| compound | space group | system | functional | theoretical maximum bandgap in the neighbourhood of the Fermi energy [eV] | theoretical HOMO-LUMO energy gap ΔE_HL [eV] |
|---|---|---|---|---|---|
| ordered Ge0.5Si2.5N4 | Pm | C substituting for N (site 7 of 8), 1 in every 16 substituted | vdW-DF | 2.989 | 0.710 |